Calculated properties

formula  space group  system  theory  remark  result
ScAl  Pm-3m  free-standing (100) slab, 2.87 nm thick,, thickness 17 atomic layers, two Al-terminated surfaces, T = 300 K, I ∥ [011]  r²SCAN  not checked against measurements  ballistic-limit G/W (chemical potential shift Δμ = -0.2 eV) 15.8 G₀/nm; ballistic-limit G/W (chemical potential shift Δμ = -0.1 eV) 15.2 G₀/nm; ballistic-limit G/W (chemical potential shift Δμ = +0.1 eV) 13.8 G₀/nm; ballistic-limit G/W (chemical potential shift Δμ = +0.2 eV) 13.9 G₀/nm
TaC  Fm-3m  free-standing (110) slab, 1.11 nm thick,, conduction along [1-10] at 300 K, 7 atomic planes thick  RPBE on rescaled r²SCAN geometries  not checked against measurements  width-normalised Sharvin conductance GSh/W 9.03 G₀/nm; specific ballistic conductance Gb/A 0.628 ×10¹⁵ S/m²; specific ballistic conductance (G/A) divided by its bulk value 0.594; ratio of electrical conductivity to that of the bulk for a common constant relaxation time 0.303
OsSi  Pm-3m  free-standing (111) slab, 2.97 nm thick,, thickness 35 atomic layers, two Si-terminated surfaces, T = 300 K, I ∥ [10-1]  RPBE on rescaled r²SCAN geometries  not checked against measurements  ballistic-limit G/W (chemical potential shift Δμ = -0.2 eV) 18.7 G₀/nm; ballistic-limit G/W (chemical potential shift Δμ = -0.1 eV) 16.6 G₀/nm; ballistic-limit G/W (chemical potential shift Δμ = +0.1 eV) 14.6 G₀/nm; ballistic-limit G/W (chemical potential shift Δμ = +0.2 eV) 13.3 G₀/nm
TaN  P-6m2  free-standing 0.72 nm thick (0001) film, 5 atomic layers, both faces Ta-terminated, with 6.7 H atoms/nm² adsorbed in an ordered layer on the top face, 300 K, current along [11-20]  PBEsol on rescaled r²SCAN geometries  not checked against measurements; functionals differ widely on its moments  ballistic-limit G/W (chemical potential shift Δμ = -0.2 eV) 6.24 G₀/nm; ballistic-limit G/W (chemical potential shift Δμ = -0.1 eV) 5.46 G₀/nm; ballistic-limit G/W (chemical potential shift Δμ = +0.1 eV) 4.12 G₀/nm; ballistic-limit G/W (chemical potential shift Δμ = +0.2 eV) 3.66 G₀/nm
RhSi  Pnma  free-standing (010) slab, 0.77 nm thick,, conduction along [100] at 300 K, 5 atomic planes thick  PBEsol on rescaled r²SCAN geometries  not checked against measurements; functionals differ widely on its moments  ballistic-limit G/W (chemical potential shift Δμ = -0.2 eV) 3.42 G₀/nm; ballistic-limit G/W (chemical potential shift Δμ = -0.1 eV) 4.15 G₀/nm; ballistic-limit G/W (chemical potential shift Δμ = +0.1 eV) 2.97 G₀/nm; ballistic-limit G/W (chemical potential shift Δμ = +0.2 eV) 3.04 G₀/nm
Ni  Fm-3m  free-standing (100) slab, 2.94 nm thick,, conduction along [001] at 300 K, 17 atomic planes thick  r²SCAN on rescaled PBEsol geometries  not checked against measurements  ballistic-limit G/W (chemical potential shift Δμ = -0.2 eV) 53.7 G₀/nm; ballistic-limit G/W (chemical potential shift Δμ = -0.1 eV) 54.8 G₀/nm; ballistic-limit G/W (chemical potential shift Δμ = +0.1 eV) 60.8 G₀/nm; ballistic-limit G/W (chemical potential shift Δμ = +0.2 eV) 57.5 G₀/nm
Cu2Al3  P-3m1  free-standing (11-20) slab, 0.41 nm thick,, conduction along [0001] at 300 K, 2 atomic planes thick  r²SCAN  not checked against measurements  ballistic-limit G/W (chemical potential shift Δμ = -0.2 eV) 3.60 G₀/nm; ballistic-limit G/W (chemical potential shift Δμ = -0.1 eV) 3.60 G₀/nm; ballistic-limit G/W (chemical potential shift Δμ = +0.1 eV) 3.65 G₀/nm; ballistic-limit G/W (chemical potential shift Δμ = +0.2 eV) 3.64 G₀/nm
MoSi2  I4/mmm  free-standing 1.19 nm thick (101) film, 12 atomic layers, both faces Si-terminated and cut 0.99 Å above the next Mo layer, with 7.4 O atoms/nm² adsorbed in an ordered layer on the top face, 300 K, current along [1-1-1]  PBEsol on rescaled r²SCAN geometries  not checked against measurements  ballistic-limit G/W (chemical potential shift Δμ = -0.2 eV) 7.13 G₀/nm; ballistic-limit G/W (chemical potential shift Δμ = -0.1 eV) 6.37 G₀/nm; ballistic-limit G/W (chemical potential shift Δμ = +0.1 eV) 4.30 G₀/nm; ballistic-limit G/W (chemical potential shift Δμ = +0.2 eV) 3.78 G₀/nm